First-principles data

Within r²SCAN+SOC, YPtAu2 in I-4m2 is found to have a N(E) within ~0.4 eV of EF of 0.327 states/eV per atom.

V2Ti2O7 in P-1 was studied in SCAN+rVV10, where its net magnetic moment μ equals 0.36 μB per atom.

a TiPSe(001) slab in Immm (12.0 Å film) was studied in HSE06 (remark: doubtful: it includes the strain energy of another functional's geometry), where its surface energy per unit area equals 1.58 J/m2.

Within evGW0@PBEsol, Ag2AlAsS4 in P1 is found to have a theoretical maximum gap around the Fermi energy of 1.856 eV and a theoretical occupied-unoccupied gap of 1.856 eV.

Within r2SCAN, a neutral missing tungsten atom in ZrTiW2Si8 in C222 (24-atom cell) is found to have a mean outward displacement of first-shell atoms from the defect site of -0.022 angstrom and a maximum host-atom displacement of 0.220 angstrom.

Within r²SCAN+rVV10, CoPtCu4 in P-3m1 (remark: doubtful: it includes the strain energy of another functional's geometry) is found to have a heat of formation of 0.03 eV/atom.

Se substituting for Te (site 1 of 3) in Ag2SiTe3 in Cc (1 in 18) was studied in PBEsol, where its cell length a equals 7.412 angstrom, its b equals 13.26 angstrom, its cell length c equals 7.414 angstrom, its average distance from the dopant site to its 4 nearest neighbors equals 2.536 angstrom and its lattice volume change on a per-atom basis equals -1.053 %.

Within EV93, a (100) film of Ba2CdB2O6 (about 8 Å thick) is found to have an electron affinity χ of 1.32 eV.

Within r2SCAN, a neutral missing titanium atom in Ti3Pd4 in R-3 (28-atom cell) is found to have a N(E) within ~0.4 eV of EF of 0.967 states/eV per atom.

The (10-10) surface of Nb3V3Pt2 in R32 (10.1 Å film) was studied in HSE06, where its theoretical Eg equals 0.00 eV.

A neutral sulfur-on-platinum antisite in PtSTe in C2/m (36-atom cell) was studied in HSE06, where its N(E) within ~0.4 eV of EF equals 0.175 states/eV per atom.

Within HSE12, the (10-10) surface of HfCuZn in P-62m (17.5 Å film) is found to have a N(E) within ~0.2 eV of EF of 0.429 states/eV per atom.